crystal	space group	method	excess enthalpy over a mechanical mixture of I-4 CdZnGe2As4 and I-4 CdZnPb2As4 [meV/atom]
CdZnPbGeAs4	I-4	SG4	14.20